1. Pt4CuAl10 (space group I4/mmm), +2.4% uniaxial strain along [110]: DFT-PBE mean atomic volume 17.4 Å³ per atom
2. FeCoB₂ (space group I4̄m2), under uniaxial strain of +2% in the [100] direction, other dimensions fixed: DFT-PBEsol DOS near EF (about ±0.2 eV) 0.565 states/eV per atom, spin polarization near EF -46.13 %, highest spin moment of any atom 1.558 Bohr magnetons, energy difference ΔE with respect to the unstrained lattice 4.228 meV atom⁻¹, applied uniaxial stress (σ > 0 for tension) 8.670 GPa